Computed values

With r²SCAN, we obtain for orthorhombic CuFeNb3 (space group #69) (biaxially strained by -2.25% in the (001) plane) a longest center-to-vertex distance in the Nb coordination polyhedron of 3.273 Å and a strain component in the direction normal to (001) of 2.963 %.

With r²SCAN, we obtain for triclinic Nb3Ta10 (space group #2) (external pressure of 6 GPa) a longest center-to-vertex distance in the Nb coordination polyhedron of 2.842 Å and a ΔV/V_0 of -2.884 %.

Calculations on monoclinic NbTe2 (space group C2/m) (+2.25% uniaxial strain along [010]) with r²SCAN yield a longest center-to-vertex distance in the Nb coordination polyhedron of 2.929 Å and a mean strain normal to the load axis of -0.648 %.

Calculations on NbWGe2Si2 (space group C2/m) (at 2.5 GPa) with r²SCAN yield a longest center-to-vertex distance in the Nb coordination polyhedron of 2.717 Å and a ΔV/V_0 of -1.289 %.

With r²SCAN, we obtain for monoclinic TaNb2SiGe5 (space group #5) (biaxially strained by -2.4% in the (001) plane) a longest center-to-vertex distance in the Nb coordination polyhedron of 2.824 Å and a strain component in the direction normal to (001) of 0.856 %.

Calculations on Sr2MgNbO6 (space group C2/m) (+1.5% biaxial strain in the (001) plane) with r²SCAN yield a longest center-to-vertex distance in the Nb coordination polyhedron of 1.982 Å and a strain component in the direction normal to (001) of -1.058 %.

With HSE06, we obtain for CaNb2S6 (space group C2/m) (-1% uniaxial strain along [100]) a longest center-to-vertex distance in the Nb coordination polyhedron of 2.779 Å and a mean strain normal to the load axis of 0.380 %.

Calculations on Nb4Mo3Ru (space group Pmmm) with r²SCAN yield a longest center-to-vertex distance in the Nb coordination polyhedron of 2.807 Å.

With r²SCAN+D3(BJ), we obtain for Nb2Mo3Se10 (space group Cm) (-3.6% biaxial strain in the (001) plane) a longest center-to-vertex distance in the Nb coordination polyhedron of 2.616 Å and a strain component in the direction normal to (001) of 1.225 %.

Calculations on orthorhombic Al3Ru4Nb (space group #65) (biaxially strained by +1.6% in the (100) plane) with r²SCAN yield a longest center-to-vertex distance in the Nb coordination polyhedron of 3.109 Å and a strain component in the direction normal to (100) of -1.038 %.

Calculations on Li4Nb4SO7 (space group Cm) (+0.75% biaxial strain in the (001) plane) with r²SCAN yield a longest center-to-vertex distance in the Nb coordination polyhedron of 2.430 Å and a strain component in the direction normal to (001) of -0.273 %.

With r²SCAN, we obtain for Ta2Nb4As3Bi3 (space group Cm) (+1.5% biaxial strain in the (100) plane) a longest center-to-vertex distance in the Nb coordination polyhedron of 2.889 Å and a strain component in the direction normal to (100) of -1.502 %.

Calculations on orthorhombic WNb (space group #38) (uniaxial [001] strain of +1.6%) with r²SCAN yield a longest center-to-vertex distance in the Nb coordination polyhedron of 3.307 Å and a mean strain normal to the load axis of -0.599 %.

Calculations on monoclinic VNb2TaO10 (space group #8) (external pressure of 6 GPa) with r²SCAN yield a longest center-to-vertex distance in the Nb coordination polyhedron of 2.138 Å and a ΔV/V_0 of -6.427 %.

Calculations on monoclinic MoNb2HfC4 (space group #12) (uniaxial [001] strain of -0.75%) with r²SCAN yield a longest center-to-vertex distance in the Nb coordination polyhedron of 2.264 Å and a mean strain normal to the load axis of 0.196 %.

Calculations on monoclinic NbVCN (space group #12) (external pressure of 12 GPa) with r²SCAN yield a longest center-to-vertex distance in the Nb coordination polyhedron of 2.186 Å and a ΔV/V_0 of -3.679 %.

With r²SCAN, we obtain for monoclinic Ru3NbO8 (space group #12) (biaxially strained by +2% in the (001) plane) a longest center-to-vertex distance in the Nb coordination polyhedron of 2.003 Å and a strain component in the direction normal to (001) of -3.034 %.

Calculations on Nb3VO10 (space group P1) (+1.6% biaxial strain in the (001) plane) with r²SCAN yield a longest center-to-vertex distance in the Nb coordination polyhedron of 2.359 Å and a strain component in the direction normal to (001) of -0.933 %.

With r²SCAN, we obtain for Ca2NbN3 (space group C2/c) (-3% biaxial strain in the (010) plane) a longest center-to-vertex distance in the Nb coordination polyhedron of 2.007 Å and a strain component in the direction normal to (010) of 2.115 %.

Calculations on Ba2LaNbO6 (space group C2/m) (-3% uniaxial strain along [010]) with HSE06 yield a longest center-to-vertex distance in the Nb coordination polyhedron of 2.004 Å and a mean strain normal to the load axis of 0.905 %.

Calculations on monoclinic VTaNb3N5 (space group #8) (biaxially strained by -2% in the (001) plane) with r²SCAN yield a longest center-to-vertex distance in the Nb coordination polyhedron of 2.292 Å and a strain component in the direction normal to (001) of 1.258 %.

With r²SCAN, we obtain for Nb2BiS6 (space group C2/m) (-1% biaxial strain in the (001) plane) a longest center-to-vertex distance in the Nb coordination polyhedron of 2.523 Å and a strain component in the direction normal to (001) of 0.895 %.

With r²SCAN, we obtain for orthorhombic PdMoNb6 (space group #65) a longest center-to-vertex distance in the Nb coordination polyhedron of 3.359 Å.

With r²SCAN, we obtain for orthorhombic Mo13Nb3 (space group #38) a longest center-to-vertex distance in the Nb coordination polyhedron of 2.772 Å.

With r²SCAN, we obtain for orthorhombic Nb3Ti3Ge4 (space group #38) (biaxially strained by +2% in the (001) plane) a longest center-to-vertex distance in the Nb coordination polyhedron of 2.756 Å and a strain component in the direction normal to (001) of -1.368 %.

With r²SCAN, we obtain for NbPt3 (space group P21/m) (at 5 GPa) a longest center-to-vertex distance in the Nb coordination polyhedron of 2.840 Å and a ΔV/V_0 of -1.734 %.

Calculations on NbVMo4 (space group P21/m) (+2.4% biaxial strain in the (001) plane) with r²SCAN yield a longest center-to-vertex distance in the Nb coordination polyhedron of 3.212 Å and a strain component in the direction normal to (001) of -2.087 %.

With HSE06, we obtain for orthorhombic potassium metaniobate (external pressure of 10 GPa) a longest center-to-vertex distance in the Nb coordination polyhedron of 2.059 Å and a ΔV/V_0 of -6.420 %.

With r²SCAN, we obtain for monoclinic PtNiNb2 (space group #10) (biaxially strained by +1.5% in the (001) plane) (remark: doubtful) a longest center-to-vertex distance in the Nb coordination polyhedron of 3.008 Å.

With r²SCAN, we obtain for orthorhombic Nb5B6 (space group #65) a longest center-to-vertex distance in the Nb coordination polyhedron of 2.579 Å.

Calculations on CrB-type niobium monoboride (uniaxial [100] strain of +2%) with r²SCAN yield a longest center-to-vertex distance in the Nb coordination polyhedron of 2.583 Å and a mean strain normal to the load axis of -0.449 %.

With r²SCAN, we obtain for monoclinic Cu2Ni3Co3Nb4 (space group #6) (biaxially strained by -0.8% in the (001) plane) a longest center-to-vertex distance in the Nb coordination polyhedron of 2.960 Å and a strain component in the direction normal to (001) of 0.651 %.